[r2SCAN+rVV10] Hf3Se2 (space group I4/mmm): highest plasma frequency of any direction = 4.29 eV
[r2SCAN+rVV10] YPt2Si2 (space group I4/mmm): highest plasma frequency of any direction = 6.00 eV, difference between the highest and the lowest plasma frequency = 1.22 eV